Compound; Case; Method; Remark; Result
substitutional P on one Si site 4.4 Å below the Si-terminated C54-TiSi₂(111) surface; indices refer to a cell with a < b < c; rev-vdW-DF2; the clean surface is partly reconstructed; "h_P above the clean-surface top atomic plane -4.38 angstrom; shift of P from its lattice site 0.03 angstrom; d_min(P–Si) 2.46 angstrom; d_min(P–Ti) 2.50 angstrom; AIM atomic charge q_P -1.07 e; largest atomic displacement in the host lattice 0.07 angstrom"
P substituting for one Ru atom 0.8 Å beneath the stepped Ru(10-15) surface; -; rev-vdW-DF2; -; "h_P above the clean-surface top atomic plane -0.84 angstrom; shift of P from its lattice site 0.15 angstrom; d_min(P–Ru) 2.46 angstrom; AIM atomic charge q_P -0.26 e; largest atomic displacement in the host lattice 0.15 angstrom"
P in place of one Mo atom 4.6 Å below the Mo/Si-terminated tetragonal MoSi2(110) surface; P relaxes off the site; rev-vdW-DF2; -; "h_P above the clean-surface top atomic plane -3.86 angstrom; shift of P from its lattice site 0.81 angstrom; d_min(P–Si) 2.26 angstrom; d_min(P–Mo) 2.72 angstrom; AIM atomic charge q_P -0.95 e; largest atomic displacement in the host lattice 0.43 angstrom"
P in place of one Ni atom 4.3 Å below the Al-terminated NiAl(100) surface; -; rev-vdW-DF2; -; "h_P above the clean-surface top atomic plane -4.04 angstrom; shift of P from its lattice site 0.26 angstrom; d_min(P–Ni) 2.36 angstrom; d_min(P–Al) 2.57 angstrom; AIM atomic charge q_P -1.65 e; largest atomic displacement in the host lattice 0.32 angstrom"
substitutional P atom in the top layer of Mo(100); -; rev-vdW-DF2; metastable, as the impurity lies lower away from the site; "h_P above the clean-surface top atomic plane -0.27 angstrom; shift of P from its lattice site 0.33 angstrom; d_min(P–Mo) 2.53 angstrom; AIM atomic charge q_P -0.87 e; largest atomic displacement in the host lattice 0.27 angstrom"
P_Ta in TaSi₂(10-12) (Si-terminated, site depth 3.3 Å); phosphorus relaxes away from the ideal site; rev-vdW-DF2; metastable, as a structure with a displaced host atom lies lower; "h_P above the clean-surface top atomic plane -3.18 angstrom; shift of P from its lattice site 0.92 angstrom; d_min(P–Si) 2.33 angstrom; d_min(P–Ta) 2.67 angstrom; AIM atomic charge q_P -1.15 e; largest atomic displacement in the host lattice 0.48 angstrom"
P in place of one Ir atom 0.7 Å below the stepped Ir(211) surface; -; rev-vdW-DF2; -; "h_P above the clean-surface top atomic plane -0.88 angstrom; shift of P from its lattice site 0.34 angstrom; d_min(P–Ir) 2.39 angstrom; AIM atomic charge q_P 0.20 e; largest atomic displacement in the host lattice 0.51 angstrom"
P substituting for one Si atom at a depth of 1.5 Å in Si-terminated IrSi(011); c > a > b cell setting; rev-vdW-DF2; -; "h_P above the clean-surface top atomic plane -1.44 angstrom; shift of P from its lattice site 0.15 angstrom; d_min(P–Ir) 2.39 angstrom; d_min(P–Si) 2.60 angstrom; AIM atomic charge q_P 0.09 e; largest atomic displacement in the host lattice 0.15 angstrom"